Simulation summary

PBEsol gives the (100) surface of WMo (Cmmm) (6.3 Å film) an average DOS within approximately ±0.2 eV of the Fermi level of 1.243 states/eV per atom.
PBE gives a (110)-oriented Heusler SnMnNi$_{2}$ surface (d$_{slab}$ = 8.6 Å) an average DOS within approximately ±0.2 eV of the Fermi level of 0.653 states/eV per atom, a spin polarization P close to the Fermi level of -29.48 % and a maximum local spin moment of 3.747 Bohr magnetons.
PBE+D3(BJ) predicts that TaHfVSe$_{6}$ (R3, No. 146) has an average DOS within approximately ±0.2 eV of the Fermi level of 0.464 states/eV per atom, a spin polarization P close to the Fermi level of 42.33 % and a maximum local spin moment of 1.439 Bohr magnetons.
PBE gives a (001)-oriented niobium monohydride surface (I4/mmm, No. 139) (d$_{slab}$ = 5.9 Å) an average DOS within approximately ±0.2 eV of the Fermi level of 0.983 states/eV per atom.
r2SCAN gives a (10$\bar{1}$0)-oriented ordered Hf$_{0.5}$Ti$_{0.5}$N surface (P$\bar{3}$m1, No. 164) (d$_{slab}$ = 10.5 Å) an average DOS within approximately ±0.2 eV of the Fermi level of 0.396 states/eV per atom.
r2SCAN gives a (100)-oriented FeCo surface (Cmmm, No. 65) (d$_{slab}$ = 7.0 Å) an average DOS within approximately ±0.2 eV of the Fermi level of 0.582 states/eV per atom, a spin polarization P close to the Fermi level of -50.67 % and a maximum local spin moment of 3.134 Bohr magnetons.
PBEsol predicts that a (11$\bar{2}$0)-oriented AlB2-type vanadium diboride surface (d$_{slab}$ = 7.5 Å) has an average DOS within approximately ±0.2 eV of the Fermi level of 0.356 states/eV per atom.
PBEsol gives a (10$\bar{1}$0)-oriented cobalt(II) selenide surface (P6$_{3}$/mmc, No. 194) (d$_{slab}$ = 9.2 Å) an average DOS within approximately ±0.2 eV of the Fermi level of 0.925 states/eV per atom.
PBE gives a (001)-oriented AgTi$_{2}$ surface (I4/mmm, No. 139) (d$_{slab}$ = 18.1 Å) an average DOS within approximately ±0.2 eV of the Fermi level of 1.333 states/eV per atom.
AM05 gives a (100)-oriented SnPdAuAg surface (Pmn2$_{1}$, No. 31) (d$_{slab}$ = 7.0 Å) an average DOS within approximately ±0.2 eV of the Fermi level of 0.490 states/eV per atom.
PBE predicts that the (001) surface of RuPt4 (Immm) (20.7 Å film) has an average DOS within approximately ±0.2 eV of the Fermi level of 1.163 states/eV per atom.
PBE gives a (111)-oriented Cu$_{3}$Co surface (Pm$\bar{3}$m, No. 221) (d$_{slab}$ = 8.2 Å) an average DOS within approximately ±0.2 eV of the Fermi level of 1.042 states/eV per atom, a spin polarization P close to the Fermi level of -55.94 % and a maximum local spin moment of 1.551 Bohr magnetons.
PBE gives a (100)-oriented Ni$_{2}$LaSi$_{2}$ surface (I4/mmm, No. 139) (d$_{slab}$ = 4.1 Å) (remark: doubtful) an average DOS within approximately ±0.2 eV of the Fermi level of 0.830 states/eV per atom.
PBEsol gives the (0001) surface of InCu3O2 (R-3m) (9.8 Å film) an average DOS within approximately ±0.2 eV of the Fermi level of 0.054 states/eV per atom.
r2SCAN predicts that a (110)-oriented β-PbLi surface (Pm$\bar{3}$m, No. 221) (d$_{slab}$ = 17.6 Å) (remark: doubtful) has an average DOS within approximately ±0.2 eV of the Fermi level of 0.288 states/eV per atom.
r2SCAN gives a (100)-oriented NbTa$_{5}$ surface (P2/m, No. 10) (d$_{slab}$ = 5.7 Å) an average DOS within approximately ±0.2 eV of the Fermi level of 1.106 states/eV per atom.
WC predicts that a (0001)-oriented Ga$_{2}$Li$_{3}$ surface (R$\bar{3}$m, No. 166) (d$_{slab}$ = 4.6 Å) has an average DOS within approximately ±0.2 eV of the Fermi level of 0.548 states/eV per atom.
optB88-vdW gives the (11-20) surface of InAlNSb (P3m1) (5.8 Å film) (remark: doubtful) an average DOS within approximately ±0.2 eV of the Fermi level of 0.109 states/eV per atom.
PBEsol predicts that a (010) slab of tantalum pentoxide (thickness ≈ 13 Å, S substituted for the outermost O) has an average DOS within approximately ±0.2 eV of the Fermi level of 0.284 states/eV per atom.
PBEsol predicts that a (100)-oriented C54 titanium disilicide surface (Fddd, No. 70) (d$_{slab}$ = 6.0 Å) has an average DOS within approximately ±0.2 eV of the Fermi level of 0.718 states/eV per atom.
PBEsol predicts that the (010) surface of AuCu4Al5 (Cm) (4.1 Å film) (remark: doubtful) has an average DOS within approximately ±0.2 eV of the Fermi level of 0.446 states/eV per atom.
PBE+D3(BJ) gives a (100)-oriented Be$_{2}$CaGe$_{2}$ surface (P4/nmm, No. 129) (d$_{slab}$ = 6.1 Å) (remark: doubtful: the k-mesh, or the interpolation on it, may be too coarse) an average DOS within approximately ±0.2 eV of the Fermi level of 0.467 states/eV per atom.
r2SCAN+rVV10 predicts that a 2D sheet of Nb$_{2}$InScS$_{4}$Se$_{4}$ (Cm, No. 8) (2 ML) has an average DOS within approximately ±0.2 eV of the Fermi level of 0.118 states/eV per atom.
PBEsol predicts that a (110) slab of nickel monoaluminide (approximately 8 Å thick) has an average DOS within approximately ±0.2 eV of the Fermi level of 0.524 states/eV per atom.